Within r2SCAN+rVV10, C10H22Br2N4O2 (space group P-1) is found to have a bulk/shear modulus ratio of 2.42, a longitudinal elastic wave velocity (vl) of 3.92 km s⁻¹, a transverse acoustic velocity of 2.03 km s⁻¹, a Debye-averaged speed of sound of 2.27 km s⁻¹, a Debye temperature θD of 327 K and a theoretical minimum κL of 1.0 W/(m·K).
Na2Mg2RuH8 (space group Pbam) was studied in r2SCAN meta-GGA, where its bulk/shear modulus ratio equals 1.41, its longitudinal elastic wave velocity (vl) equals 5.87 km s⁻¹, its transverse acoustic velocity equals 3.54 km s⁻¹, its Debye-averaged speed of sound equals 3.92 km s⁻¹, its Debye temperature θD equals 534 K and its theoretical minimum κL equals 1.5 W/(m·K).